DFT results

compound	space group	case	functional	remark	result
Ru2GeO	P-6m2	-	r2SCAN+rVV10	doubtful: it includes the strain energy of another functional's geometry	formation energy 0.0 eV atom⁻¹
NbW2C3	P6_3/mmc	-	r2SCAN	-	volume 12 Å³/atom
Ru3Co	P-6m2	-	SCAN	-	N(E) within ~0.2 eV of E_F 0.790 states/eV per atom; average Fermi velocity 5.077 10⁵ m/s; spin polarization near the Fermi level -17.12 %; maximum spin magnetic moment on a single atom 1.706 μB
TaSe2	-	2D slab, +2% in-plane uniaxial strain perpendicular to the shortest lattice vector	PET-MAD-S 1.6 (machine-learned potential)	without LO-TO splitting	highest Γ-point phonon frequency 261 cm⁻¹